Simulation summary

compound & symmetry & theory & remark & energy of mixing from Y2HfSiO7 and Y2ZrSiO7 in the Cm structure [meV/atom] \\
\hline
ZrHfY$_{4}$Si$_{2}$O$_{14}$ & Cm & DFT-PBE & doubtful: it includes the strain energy of another functional's geometry & 0.235 \\